Calculated properties

the reaction CH3CH2C* → CH3CHC* + H* on Sc/Si-terminated ScSi(010) (axes c < a < b) was studied in rev-vdW-DF2 (remark: this method missed its lab check; the program warned about an electronic state), where its activation barrier from the adsorbed reactant equals 0.69 eV.

the reaction NH2* → NH* + H* on Si/Ti-terminated C54-TiSi2(131) (axes a < b < c) was studied in RPBE//rev-vdW-DF2, where its activation barrier from the adsorbed reactant equals 1.21 eV.

HfNBr₂* → HfNBr* + Br* on Hf/N-terminated HfN(100) was studied in r2SCAN+rVV10//rev-vdW-DF2 (remark: the same calculation in rev-vdW-DF2 missed its lab check; the program warned about an electronic state), where its activation barrier from the adsorbed reactant equals 0.82 eV.

the reaction Co(CH2CHCH2)(CO)* → Co(CH2CHCH2)* + CO* on Co/Si-terminated CoSi(100) was studied in optB88-vdW//rev-vdW-DF2 (remark: the same calculation in rev-vdW-DF2 missed its lab check), where its activation barrier from the adsorbed reactant equals 0.28 eV.

Within optB88-vdW//rev-vdW-DF2, surface decomposition of CH₂OH* to CHOH* + H* on the Al termination of θ-CuAl₂(001) (remark: the same calculation in rev-vdW-DF2 missed its lab check) is found to have an activation barrier from the adsorbed reactant of 1.55 eV.

the elementary step CCOH* + * → CCO* + H* on Ru(101̄5) was studied in r2SCAN+rVV10//rev-vdW-DF2 (remark: the same calculation in rev-vdW-DF2 missed its lab check), where its activation barrier from the adsorbed reactant equals 1.18 eV.

CH₃C(CH)O(a) → CH₃CCH(a) + O(a) on the Si-terminated (111) face of CoSi₂ was studied in rev-vdW-DF2 (remark: this method missed its lab check), where its activation barrier from the adsorbed reactant equals 1.29 eV.

Within r2SCAN+rVV10//rev-vdW-DF2, the elementary step SiHF₃* + * → SiF₃* + H* on Mo(321) (remark: the same calculation in rev-vdW-DF2 missed its lab check; the path may rise further; it probably has a faster way to split; only an estimate, as no saddle converged) is found to have an activation barrier from the adsorbed reactant of 0.19 eV and an energy of the transition state relative to the gas-phase reactant of -0.37 eV.

Al(CH₂CHCH₂)I₂* → Al(CH₂CHCH₂)I* + I* on Al/Ni-terminated NiAl(110) was studied in rev-vdW-DF2 (remark: this method missed its lab check; a bond is so stretched that an adsorbate may be little more than its pieces), where its activation barrier from the adsorbed reactant equals 0.15 eV.

Within rev-vdW-DF2, the surface reaction cyclo[C(CHCH₃)CHCHCHCH]* → cyclo[C(CHCH₂)CHCHCHCH]* + H* on a δ-Ni₂Si(100) surface terminated by Ni (axes chosen so that b < a < c) (remark: this method missed its lab check) is found to have an activation barrier from the adsorbed reactant of 0.73 eV and an energy of the transition state relative to the gas-phase reactant of -1.97 eV.

C₂H₂* → CHC* + H* on the Ni/Si-terminated NiSi(010) surface (lattice parameters b < a < c) was studied in r2SCAN+rVV10//rev-vdW-DF2 (remark: the same calculation in rev-vdW-DF2 missed its lab check), where its activation barrier from the adsorbed reactant equals 1.56 eV and its energy of the transition state relative to the gas-phase reactant equals -1.56 eV.

Within rev-vdW-DF2, the reaction Al(CH3)(Cp)* → Al(CH3)* + (Cp)* on Al/Rh-terminated RhAl(110) (remark: this method missed its lab check) is found to have an activation barrier from the adsorbed reactant of 0.27 eV.